{"compound": "surface-fluorinated α-Al2O3(0001), 15.3 F nm⁻²", "system": "ligand transfer F* + AlH(CH3)2 → H* + AlF(CH3)2, which hands H to a top Al atom (originally bonded to 3 O and 3 F), cell area 1.37 nm²", "method": "r2SCAN+rVV10", "length of the new H-Al bond in the product [Å]": 1.66}